Simulation summary

Si₀.₃₅Se₀.₆₅ glass by r2SCAN+rVV10 (remark: a learned potential made the glass; this method failed its lab check; its conductivities tend to be low) -> Allen-Feldman thermal conductivity at 300 K 0.173 W/(m K), thermal diffusivity at 300 K 0.147 mm²/s
amorphous Al63Hf16Zr16Si5 oxide by r2SCAN+rVV10 (remark: a learned potential made the glass; this method failed its lab check; its conductivities tend to be low) -> Allen-Feldman thermal conductivity at 300 K 1.05 W/(m K), thermal diffusivity at 300 K 0.428 mm²/s
silicon-boron-nitrogen-hydrogen glass (10 at.% Si, 52 at.% B, 15 at.% N and 23 at.% H, 2.345 g/cm3) by r2SCAN+rVV10 (remark: a learned potential made the glass; this method failed its lab check; its conductivities tend to be low) -> Allen-Feldman thermal conductivity at 300 K 1.11 W/(m K), thermal diffusivity at 300 K 0.473 mm²/s
Si-B glass (39 at.% B, balance Si, 2.450 g/cm3) by r2SCAN+rVV10 (remark: a learned potential made the glass; this method failed its lab check; its conductivities tend to be low) -> Allen-Feldman thermal conductivity at 300 K 0.754 W/(m K), thermal diffusivity at 300 K 0.375 mm²/s
silicon-carbon-hydrogen glass (49 at.% Si, 40 at.% C and 11 at.% H, 2.428 g/cm3) by r2SCAN+rVV10 (remark: a learned potential made the glass; this method failed its lab check; its conductivities tend to be low) -> Allen-Feldman thermal conductivity at 300 K 1.02 W/(m K), thermal diffusivity at 300 K 0.533 mm²/s
silicon calcium aluminum oxynitride glass (Ca/(Si+Ca+Al) = 0.17, Al/(Si+Ca+Al) = 0.11, N/(N+O) = 0.59) by r2SCAN+rVV10 (remark: a learned potential made the glass; this method failed its lab check; its conductivities tend to be low) -> Allen-Feldman thermal conductivity at 300 K 1.09 W/(m K), thermal diffusivity at 300 K 0.523 mm²/s
amorphous Al87La13 oxide by r2SCAN+rVV10 (remark: a learned potential made the glass; this method failed its lab check; its conductivities tend to be low) -> Allen-Feldman thermal conductivity at 300 K 1.20 W/(m K), thermal diffusivity at 300 K 0.510 mm²/s
silicon-nitrogen-hydrogen glass (30 at.% Si, 39 at.% N and 31 at.% H, 2.412 g/cm3) by r2SCAN+rVV10 (remark: a learned potential made the glass; this method failed its lab check; its conductivities tend to be low) -> Allen-Feldman thermal conductivity at 300 K 0.917 W/(m K), thermal diffusivity at 300 K 0.452 mm²/s
Sb₀.₃₇S₀.₆₃ glass by r2SCAN+rVV10 (remark: a learned potential made the glass; this method failed its lab check; its conductivities tend to be low) -> Allen-Feldman thermal conductivity at 300 K 0.208 W/(m K), thermal diffusivity at 300 K 0.147 mm²/s
TeO₂–WO₃–Na₂O–Nb₂O₅ glass (70 mol% TeO₂, 19 mol% WO₃, 7 mol% Na₂O, 4 mol% Nb₂O₅) by r2SCAN+rVV10 (remark: a learned potential made the glass; this method failed its lab check; its conductivities tend to be low) -> Allen-Feldman thermal conductivity at 300 K 0.501 W/(m K), thermal diffusivity at 300 K 0.238 mm²/s
amorphous GeS2 by r2SCAN+rVV10 (remark: a learned potential made the glass; this method failed its lab check; its conductivities tend to be low) -> Allen-Feldman thermal conductivity at 300 K 0.225 W/(m K), thermal diffusivity at 300 K 0.175 mm²/s
In₀.₀₈Se₀.₅₆S₀.₃₆ glass by r2SCAN+rVV10 (remark: a learned potential made the glass; this method failed its lab check; its conductivities tend to be low) -> Allen-Feldman thermal conductivity at 300 K 0.130 W/(m K), thermal diffusivity at 300 K 0.0986 mm²/s
Ge₀.₃₁Si₀.₂₂Te₀.₃Se₀.₁₇ glass by r2SCAN+rVV10 (remark: a learned potential made the glass; this method failed its lab check; its conductivities tend to be low) -> Allen-Feldman thermal conductivity at 300 K 0.157 W/(m K), thermal diffusivity at 300 K 0.122 mm²/s
amorphous Ge40Te45Se15 by r2SCAN+rVV10 (remark: a learned potential made the glass; this method failed its lab check; its conductivities tend to be low) -> Allen-Feldman thermal conductivity at 300 K 0.148 W/(m K), thermal diffusivity at 300 K 0.116 mm²/s
PbO–Bi₂O₃–Al₂O₃–SiO₂ glass (20.3 mol% PbO, 5.2 mol% Bi₂O₃, 4.9 mol% Al₂O₃, 69.6 mol% SiO₂) by r2SCAN+rVV10 (remark: a learned potential made the glass; this method failed its lab check; its conductivities tend to be low) -> Allen-Feldman thermal conductivity at 300 K 0.617 W/(m K), thermal diffusivity at 300 K 0.342 mm²/s
Ga₀.₁₄Ge₀.₂₉Te₀.₁₇Se₀.₄ glass by r2SCAN+rVV10 (remark: a learned potential made the glass; this method failed its lab check; its conductivities tend to be low) -> Allen-Feldman thermal conductivity at 300 K 0.182 W/(m K), thermal diffusivity at 300 K 0.131 mm²/s
Ge₀.₅As₀.₁₇Te₀.₀₉Se₀.₂₄ glass by r2SCAN+rVV10 (remark: a learned potential made the glass; this method failed its lab check; its conductivities tend to be low) -> Allen-Feldman thermal conductivity at 300 K 0.204 W/(m K), thermal diffusivity at 300 K 0.137 mm²/s
Zr₀.₉₃La₀.₀₇O₁.₉₆ glass by r2SCAN+rVV10 (remark: a learned potential made the glass; this method failed its lab check; its conductivities tend to be low) -> Allen-Feldman thermal conductivity at 300 K 1.02 W/(m K), thermal diffusivity at 300 K 0.408 mm²/s
In₀.₁₁Sb₀.₅₇Te₀.₁₈Se₀.₁₄ glass by r2SCAN+rVV10 (remark: a learned potential made the glass; this method failed its lab check; its conductivities tend to be low) -> Allen-Feldman thermal conductivity at 300 K 0.185 W/(m K), thermal diffusivity at 300 K 0.145 mm²/s
Ti₀.₇₁Al₀.₂Nb₀.₀₉O₁.₉₅ glass by r2SCAN+rVV10 (remark: a learned potential made the glass; this method failed its lab check; its conductivities tend to be low) -> Allen-Feldman thermal conductivity at 300 K 1.22 W/(m K), thermal diffusivity at 300 K 0.468 mm²/s
hafnium zirconium lanthanum oxynitride glass (Zr/(Hf+Zr+La) = 0.36, La/(Hf+Zr+La) = 0.25, N/(N+O) = 0.06) by r2SCAN+rVV10 (remark: a learned potential made the glass; this method failed its lab check; its conductivities tend to be low) -> Allen-Feldman thermal conductivity at 300 K 0.800 W/(m K), thermal diffusivity at 300 K 0.338 mm²/s
Ge₀.₁₁Si₀.₁₁As₀.₃Te₀.₄₈ glass by r2SCAN+rVV10 (remark: a learned potential made the glass; this method failed its lab check; its conductivities tend to be low) -> Allen-Feldman thermal conductivity at 300 K 0.128 W/(m K), thermal diffusivity at 300 K 0.104 mm²/s
amorphous Hf60La40 oxide by r2SCAN+rVV10 (remark: a learned potential made the glass; this method failed its lab check; its conductivities tend to be low) -> Allen-Feldman thermal conductivity at 300 K 0.752 W/(m K), thermal diffusivity at 300 K 0.324 mm²/s
amorphous Si oxynitride with 64% N by r2SCAN+rVV10 (remark: a learned potential made the glass; this method failed its lab check; its conductivities tend to be low) -> Allen-Feldman thermal conductivity at 300 K 1.27 W/(m K), thermal diffusivity at 300 K 0.630 mm²/s
Ge₀.₂₆Te₀.₄Se₀.₃₄ glass by r2SCAN+rVV10 (remark: a learned potential made the glass; this method failed its lab check; its conductivities tend to be low) -> Allen-Feldman thermal conductivity at 300 K 0.124 W/(m K), thermal diffusivity at 300 K 0.104 mm²/s
amorphous Si at 2.332 g/cm³ by r2SCAN+rVV10 (remark: a learned potential made the glass; this method failed its lab check; its conductivities tend to be low) -> Allen-Feldman thermal conductivity at 300 K 0.909 W/(m K), thermal diffusivity at 300 K 0.542 mm²/s
La₀.₃Zr₀.₂₉Al₀.₂₄Hf₀.₁₇O₁.₇₃ glass by r2SCAN+rVV10 (remark: a learned potential made the glass; this method failed its lab check; its conductivities tend to be low) -> Allen-Feldman thermal conductivity at 300 K 0.818 W/(m K), thermal diffusivity at 300 K 0.351 mm²/s
In₀.₅₆Sn₀.₂Mg₀.₁₉Si₀.₀₅O₁.₅₃ glass by r2SCAN+rVV10 (remark: a learned potential made the glass; this method failed its lab check; its conductivities tend to be low) -> Allen-Feldman thermal conductivity at 300 K 0.771 W/(m K), thermal diffusivity at 300 K 0.310 mm²/s
carbon-hydrogen glass (81 at.% C and 19 at.% H, 3.125 g/cm3) by r2SCAN+rVV10 (remark: a learned potential made the glass; the glass is under strong stress; this method failed its lab check; its conductivities tend to be low) -> Allen-Feldman thermal conductivity at 300 K 2.17 W/(m K), thermal diffusivity at 300 K 1.11 mm²/s
Ag₀.₁₉Ge₀.₃Te₀.₅₁ glass by r2SCAN+rVV10 (remark: a learned potential made the glass; this method failed its lab check; its conductivities tend to be low) -> Allen-Feldman thermal conductivity at 300 K 0.166 W/(m K), thermal diffusivity at 300 K 0.118 mm²/s
Si₀.₅Li₀.₂₅Sr₀.₂₅O₁.₃₈ glass by r2SCAN+rVV10 (remark: a learned potential made the glass; this method failed its lab check; its conductivities tend to be low) -> Allen-Feldman thermal conductivity at 300 K 0.695 W/(m K), thermal diffusivity at 300 K 0.337 mm²/s
As₀.₀₇Te₀.₂₈Se₀.₆₅ glass by r2SCAN+rVV10 (remark: a learned potential made the glass; this method failed its lab check; its conductivities tend to be low) -> Allen-Feldman thermal conductivity at 300 K 0.142 W/(m K), thermal diffusivity at 300 K 0.113 mm²/s